Computed values

[MACE-MPA-0 (machine-learned potential)] MgRh3B (Amm2): shear modulus (VRH average) = 50.64 GPa, isotropic Young's modulus in the Voigt–Reuss–Hill (VRH) scheme = 138.3 GPa, ν_H = 0.366, speed of sound (longitudinal, polycrystalline) = 5.334 km s⁻¹, polycrystalline transverse sound velocity = 2.453 km s⁻¹, Debye temperature derived from elastic moduli = 345.0 K
[PET-OMAD-S+D3(BJ) (machine-learned potential)] Sr3S2Te (P-3m1): shear modulus (VRH average) = 30.92 GPa, isotropic Young's modulus in the Voigt–Reuss–Hill (VRH) scheme = 76.86 GPa, elastic stiffness c11 = 88.76 GPa, elastic stiffness c12 = 25.29 GPa, elastic stiffness c13 = 36.13 GPa, elastic stiffness c33 = 76.02 GPa
[PET-MAD-S 1.6 (machine-learned potential)] GaAl2B2As5 (R3m): shear modulus (VRH average) = 57.31 GPa, isotropic Young's modulus in the Voigt–Reuss–Hill (VRH) scheme = 140.5 GPa, elastic stiffness c11 = 159.9 GPa, elastic stiffness c12 = 43.46 GPa, elastic stiffness c13 = 39.77 GPa, elastic stiffness c33 = 208.1 GPa
[HSE] HgAs2 (Pna21): shear modulus (VRH average) = 24.21 GPa, isotropic Young's modulus in the Voigt–Reuss–Hill (VRH) scheme = 62.10 GPa, highest Gamma-point phonon wavenumber of the calculated cell = 268.6 cm⁻¹, ν_H = 0.283, speed of sound (longitudinal, polycrystalline) = 3.364 km s⁻¹, polycrystalline transverse sound velocity = 1.851 km s⁻¹
[PET-MAD-S 1.6 (machine-learned potential)] Al4P3N (R3m): shear modulus (VRH average) = 50.93 GPa, isotropic Young's modulus in the Voigt–Reuss–Hill (VRH) scheme = 129.9 GPa, elastic stiffness c11 = 157.6 GPa, elastic stiffness c12 = 69.20 GPa, elastic stiffness c13 = 48.78 GPa, elastic stiffness c33 = 223.5 GPa
[GGA-PBEsol] NaZrPO5 (C2/c): shear modulus (VRH average) = 25.46 GPa, isotropic Young's modulus in the Voigt–Reuss–Hill (VRH) scheme = 68.66 GPa, ν_H = 0.348, speed of sound (longitudinal, polycrystalline) = 5.480 km s⁻¹, polycrystalline transverse sound velocity = 2.645 km s⁻¹
[MACE-MPA-0 (machine-learned potential)] TaZrCrRu (P4mm): shear modulus (VRH average) = 81.79 GPa, isotropic Young's modulus in the Voigt–Reuss–Hill (VRH) scheme = 214.3 GPa, elastic stiffness c11 = 361.8 GPa, elastic stiffness c12 = 110.9 GPa, elastic stiffness c13 = 109.5 GPa, elastic stiffness c33 = 311.2 GPa
[PET-OMat-S (machine-learned potential)] Mg3PCl3 (Pm): shear modulus (VRH average) = 7.35 GPa, isotropic Young's modulus in the Voigt–Reuss–Hill (VRH) scheme = 19.46 GPa, ν_H = 0.323, speed of sound (longitudinal, polycrystalline) = 3.989 km s⁻¹, polycrystalline transverse sound velocity = 2.039 km s⁻¹, Debye temperature derived from elastic moduli = 223.4 K
[PBEsol+D3] MgCdZnO3 (P3m1): shear modulus (VRH average) = 22.59 GPa, isotropic Young's modulus in the Voigt–Reuss–Hill (VRH) scheme = 63.71 GPa, elastic stiffness c11 = 158.8 GPa, elastic stiffness c12 = 96.38 GPa, elastic stiffness c13 = 86.16 GPa
[PET-MAD-S 1.6 (machine-learned potential)] Sc2SbSe (R3m): shear modulus (VRH average) = 41.56 GPa, isotropic Young's modulus in the Voigt–Reuss–Hill (VRH) scheme = 104.8 GPa, elastic stiffness c11 = 122.9 GPa, elastic stiffness c12 = 35.89 GPa, elastic stiffness c13 = 52.44 GPa, elastic stiffness c33 = 135.9 GPa
[PET-MAD-S 1.6 (machine-learned potential)] SrInO6I (P312): shear modulus (VRH average) = 40.25 GPa, isotropic Young's modulus in the Voigt–Reuss–Hill (VRH) scheme = 104.5 GPa, elastic stiffness c11 = 200.2 GPa, elastic stiffness c12 = 100.8 GPa, elastic stiffness c13 = 49.72 GPa, elastic stiffness c33 = 81.40 GPa
[MACE-MPA-0 (machine-learned potential)] ScZnNiIn (F-43m): shear modulus (VRH average) = 42.22 GPa, isotropic Young's modulus in the Voigt–Reuss–Hill (VRH) scheme = 110.6 GPa, elastic stiffness c11 = 124.3 GPa, elastic stiffness c12 = 82.72 GPa, elastic stiffness c44 = 67.62 GPa, ν_H = 0.309
[PET-OMat-S (machine-learned potential)] HgMn3SeTe3 (P3m1) (remark: not the ground state): shear modulus (VRH average) = 11.32 GPa, isotropic Young's modulus in the Voigt–Reuss–Hill (VRH) scheme = 30.75 GPa, elastic stiffness c11 = 51.19 GPa, elastic stiffness c12 = 29.84 GPa, elastic stiffness c13 = 27.27 GPa, elastic stiffness c33 = 53.25 GPa
[MACE-MPA-0 (machine-learned potential)] Co5Al4Ge (P4/mmm): shear modulus (VRH average) = 101.2 GPa, isotropic Young's modulus in the Voigt–Reuss–Hill (VRH) scheme = 258.2 GPa, elastic stiffness c11 = 289.3 GPa, elastic stiffness c12 = 147.7 GPa, elastic stiffness c13 = 140.0 GPa, elastic stiffness c33 = 296.3 GPa
[PET-MAD-S 1.6 (machine-learned potential)] TiWAl (P63/mmc): shear modulus (VRH average) = 91.13 GPa, isotropic Young's modulus in the Voigt–Reuss–Hill (VRH) scheme = 230.6 GPa, elastic stiffness c11 = 312.7 GPa, elastic stiffness c12 = 134.9 GPa, elastic stiffness c13 = 30.11 GPa, elastic stiffness c33 = 459.9 GPa
[PET-OMat-S (machine-learned potential)] In5As2Sb3 (Imm2): shear modulus (VRH average) = 20.87 GPa, isotropic Young's modulus in the Voigt–Reuss–Hill (VRH) scheme = 53.28 GPa, ν_H = 0.277, Vickers hardness (empirical model) = 3.151 GPa, speed of sound (longitudinal, polycrystalline) = 3.547 km s⁻¹, polycrystalline transverse sound velocity = 1.970 km s⁻¹
[PET-OMAD-S (machine-learned potential)] MgHg2ZnS4 (I-42m): shear modulus (VRH average) = 19.26 GPa, isotropic Young's modulus in the Voigt–Reuss–Hill (VRH) scheme = 52.36 GPa, elastic stiffness c11 = 78.30 GPa, elastic stiffness c12 = 54.84 GPa, elastic stiffness c13 = 54.49 GPa, elastic stiffness c33 = 73.38 GPa
[SevenNet-0 (machine-learned potential)] NaBaNb2O6 (P4/mmm): shear modulus (VRH average) = 83.69 GPa, isotropic Young's modulus in the Voigt–Reuss–Hill (VRH) scheme = 215.5 GPa, elastic stiffness c11 = 276.1 GPa, elastic stiffness c12 = 139.2 GPa, elastic stiffness c13 = 91.76 GPa, elastic stiffness c33 = 322.9 GPa
[MACE-MPA-0 (machine-learned potential)] Ca2AuAl7 (P-4m2): shear modulus (VRH average) = 27.81 GPa, isotropic Young's modulus in the Voigt–Reuss–Hill (VRH) scheme = 72.46 GPa, elastic stiffness c11 = 88.92 GPa, elastic stiffness c12 = 33.34 GPa, elastic stiffness c13 = 49.84 GPa, elastic stiffness c33 = 122.6 GPa
[HSE] Pt8NiAu (P4/m) (remark: doubtful): shear modulus (VRH average) = 74.70 GPa, isotropic Young's modulus in the Voigt–Reuss–Hill (VRH) scheme = 202.8 GPa, highest Gamma-point phonon wavenumber of the calculated cell = 198.4 cm⁻¹, energy relative to the composition-weighted average of Pt4Au and Pt4Ni in their I4/m forms = -35.34 meV per atom, ν_H = 0.357, speed of sound (longitudinal, polycrystalline) = 4.117 km s⁻¹
[rVV10] Sn2TiS6 (C2/m): shear modulus (VRH average) = 19.91 GPa, isotropic Young's modulus in the Voigt–Reuss–Hill (VRH) scheme = 50.56 GPa, ν_H = 0.270
[GGA-PBEsol] ordered GeSe0.75S0.25 (Cm): shear modulus (VRH average) = 6.97 GPa, isotropic Young's modulus in the Voigt–Reuss–Hill (VRH) scheme = 18.63 GPa, ν_H = 0.337, speed of sound (longitudinal, polycrystalline) = 2.532 km s⁻¹, polycrystalline transverse sound velocity = 1.255 km s⁻¹
[PET-MAD-S 1.6 (machine-learned potential)] Ti3C2P (P63/mmc): shear modulus (VRH average) = 149.4 GPa, isotropic Young's modulus in the Voigt–Reuss–Hill (VRH) scheme = 358.2 GPa, elastic stiffness c11 = 367.6 GPa, elastic stiffness c12 = 104.4 GPa, elastic stiffness c13 = 114.5 GPa, elastic stiffness c33 = 381.6 GPa
[MACE-MPA-0 (machine-learned potential)] Sc4PdAg3 (P4/mmm): shear modulus (VRH average) = 30.86 GPa, isotropic Young's modulus in the Voigt–Reuss–Hill (VRH) scheme = 81.38 GPa, elastic stiffness c11 = 102.0 GPa, elastic stiffness c12 = 61.34 GPa, elastic stiffness c13 = 60.05 GPa, elastic stiffness c33 = 105.9 GPa
[SevenNet-0 (machine-learned potential)] Hf4Al (I4/m): shear modulus (VRH average) = 10.42 GPa, isotropic Young's modulus in the Voigt–Reuss–Hill (VRH) scheme = 30.29 GPa, elastic stiffness c11 = 138.5 GPa, elastic stiffness c12 = 105.8 GPa, elastic stiffness c13 = 108.2 GPa, elastic stiffness c33 = 104.6 GPa
[SevenNet-0 (machine-learned potential)] ordered Ga0.4Al0.6As (Cm): shear modulus (VRH average) = 30.90 GPa, isotropic Young's modulus in the Voigt–Reuss–Hill (VRH) scheme = 79.80 GPa, ν_H = 0.291, Vickers hardness (empirical model) = 4.666 GPa, speed of sound (longitudinal, polycrystalline) = 5.009 km s⁻¹, polycrystalline transverse sound velocity = 2.718 km s⁻¹
[MACE-MPA-0 (machine-learned potential)] Y2Pt2Sn (Immm): shear modulus (VRH average) = 31.22 GPa, isotropic Young's modulus in the Voigt–Reuss–Hill (VRH) scheme = 85.10 GPa, ν_H = 0.363, speed of sound (longitudinal, polycrystalline) = 3.767 km s⁻¹, polycrystalline transverse sound velocity = 1.747 km s⁻¹, Debye temperature derived from elastic moduli = 208.1 K
[SevenNet-l3i5 (machine-learned potential)] PrIrPt (Imma): shear modulus (VRH average) = 48.55 GPa, isotropic Young's modulus in the Voigt–Reuss–Hill (VRH) scheme = 132.5 GPa, ν_H = 0.365, speed of sound (longitudinal, polycrystalline) = 3.909 km s⁻¹, polycrystalline transverse sound velocity = 1.804 km s⁻¹, Debye temperature derived from elastic moduli = 224.4 K
[PET-OMat-S (machine-learned potential)] YTlPbI6 (P312): shear modulus (VRH average) = 4.05 GPa, isotropic Young's modulus in the Voigt–Reuss–Hill (VRH) scheme = 10.75 GPa, elastic stiffness c11 = 19.93 GPa, elastic stiffness c12 = 11.06 GPa, elastic stiffness c13 = 7.04 GPa, elastic stiffness c33 = 10.56 GPa
[GGA-PBEsol] CdHg4STe4 (Imm2): shear modulus (VRH average) = 13.99 GPa, isotropic Young's modulus in the Voigt–Reuss–Hill (VRH) scheme = 38.01 GPa, ν_H = 0.359, speed of sound (longitudinal, polycrystalline) = 2.914 km s⁻¹, polycrystalline transverse sound velocity = 1.368 km s⁻¹, Debye temperature derived from elastic moduli = 143.9 K
[PET-OMat-S (machine-learned potential)] HfGaZn (Imma): shear modulus (VRH average) = 73.44 GPa, isotropic Young's modulus in the Voigt–Reuss–Hill (VRH) scheme = 180.8 GPa, ν_H = 0.231, speed of sound (longitudinal, polycrystalline) = 4.491 km s⁻¹, polycrystalline transverse sound velocity = 2.657 km s⁻¹, Debye temperature derived from elastic moduli = 342.9 K
[PET-OMat-S (machine-learned potential)] HfSnS4 (I-4): shear modulus (VRH average) = 6.78 GPa, isotropic Young's modulus in the Voigt–Reuss–Hill (VRH) scheme = 16.61 GPa, elastic stiffness c11 = 16.81 GPa, elastic stiffness c12 = 1.24 GPa, elastic stiffness c13 = 10.45 GPa, elastic stiffness c33 = 23.71 GPa